According to r²SCAN+rVV10, AuCuSeO4 [P1, #1] has a heat of formation of -0.59 eV atom⁻¹.